Simulation summary

r2SCAN+rVV10 run on amorphous Al2O3, reaction Al-O + HF → Al-F + H-O of one molecule with one Al-O bond, at one 1.88 Å bond picked for a low transition state, with the attacked Al bonded to 5 O, and the leaving O to 3 Al at angles of 94° and 131° to the bond, before the molecule comes (remark: a learned potential made the glass) finished: Bader charge of the attacked Al = 2.51 e, Bader charge of the leaving O = -1.67 e